DFT results

At the r2SCAN level, the 90° Shockley partial in Si [Fd-3m] (Burgers vector 1/6⟨112⟩, line along ⟨110⟩, glide plane (111), core structure: glide set, with the double-period reconstruction, dipole array with cores 19 Å apart) (remark: not checked against measurements) shows an E_core (rc = b) of 0.067 eV/Å, an E_core + Eel + ESF per unit length of dislocation of 0.540 eV/Å, a pre-logarithmic factor of the dislocation elastic energy of 0.214 eV/Å and an excess volume per unit length of dislocation line of 0.2 Å³/Å.
According to r2SCAN, the perfect 60° dislocation in boron arsenide (BAs) [F-43m] (Burgers vector 1/2⟨110⟩, line along ⟨110⟩, glide plane (111), core structure: glide set, with a 5/7 ring and a single period, dipole array with cores 17 Å apart) (remark: not checked against measurements; the cell has little or no gap, so it may not be converged) has a mean core energy of the As and B cores for a core radius of one Burgers vector of 0.545 eV/Å and an average dislocation energy per unit length for the arsenic and boron cores, core and elastic terms included of 1.764 eV/Å.
According to r2SCAN, the Frank partial of vacancy type in silicon carbide (SiC) [P63mc] (polytype 4H, 1/4[0001] Burgers vector, ξ = ⟨11-20⟩, faulted plane (0001), minimum-energy core among those found, dipole supercell with 16 Å between cores) (remark: not checked against measurements; a split core, whose energy depends on the cell) has a mean core energy of the C and Si cores for a core radius of one Burgers vector of 1.863 eV/Å and a total energy per unit length of dislocation line, E_core + Eel + ESF, C/Si core average of 2.482 eV/Å.